Calculated properties

Formula & Method & Remark & Amorphous limit of thermal conductivity (Cahill–Pohl) at room temperature [W/m·K] & Cahill–Pohl κ$_{min}$(T → ∞) [W/m·K] & Longitudinal sound velocity v$_l$ [km s⁻¹] & Transverse sound speed c$_T$ [km s⁻¹] \\
\hline
melt-quenched amorphous SiN$_{0.163}$ (density 2.564 g/cm³) & r2SCAN+rVV10 & a learned potential made the glass & 1.2 & 1.5 & 8.22 & 4.63 \\